* tetragonal CSi7 [P-4m2, #115]: GFN1-xTB (tight binding) N(E) within ~0.2 eV of EF 0.031 states/eV per atom
* cubic lanthanum dihydride, -1% biaxial strain in the (001) plane: DFT-LDA N(E) within ~0.2 eV of EF 0.320 states/eV per atom, mean Fermi velocity ⟨vF⟩ 5.046 10⁵ m/s
* WCu2Pt [P4/mmm], on the lattice of WMo2Pt: PW91 N(E) within ~0.2 eV of EF 1.473 states/eV per atom, mean Fermi velocity ⟨vF⟩ 2.393 10⁵ m/s
* hexagonal TaV2N3 [P-6m2, #187]: DFT-LDA (remark: doubtful) N(E) within ~0.2 eV of EF 0.133 states/eV per atom
* TaSiC2 [P-4m2]: DFT (r2SCAN) N(E) within ~0.2 eV of EF 0.217 states/eV per atom
* fluorite-type tin(IV) oxide: rev-vdW-DF2 N(E) within ~0.2 eV of EF 0.196 states/eV per atom, mean Fermi velocity ⟨vF⟩ 1.638 10⁵ m/s, ΔE relative to the rutile structure 228.2 meV per atom
* C15 LaNi2 [Fd-3m]: DFT (PBE) N(E) within ~0.2 eV of EF 0.602 states/eV per atom
* CaCuS2 [P4/mmm]: DFT (r2SCAN) (remark: doubtful) N(E) within ~0.2 eV of EF 0.244 states/eV per atom
* alpha-diplatinum silicide, +3% biaxial strain in the (001) plane, other dimensions held: revPBE N(E) within ~0.2 eV of EF 0.375 states/eV per atom, mean Fermi velocity ⟨vF⟩ 7.611 10⁵ m/s, strain energy 38.78 meV per atom, mean biaxial stress (tension positive) 11.96 GPa
* rhombohedral PtAg [R-3m, #166], on the lattice of PtCu: DFT (r2SCAN) N(E) within ~0.2 eV of EF 0.326 states/eV per atom, mean Fermi velocity ⟨vF⟩ 9.308 10⁵ m/s, ħω_p (directional average) 7.656 eV, ab-plane unscreened plasma frequency 8.547 eV, ħω_p,c 5.453 eV, ρ0λ averaged over transport directions 8.448 10⁻¹⁶ Ω m²
* cubic Sc3InN [Pm-3m, #221], on the lattice of La3InN: DFT (r2SCAN) N(E) within ~0.2 eV of EF 0.804 states/eV per atom, ħω_p (directional average) 2.117 eV, ρ0λ averaged over transport directions 25.90 10⁻¹⁶ Ω m²
* tetragonal ordered Hf0.5Zr0.25Ti0.25N [P4mm, #99]: r2SCAN+SOC N(E) within ~0.2 eV of EF 0.354 states/eV per atom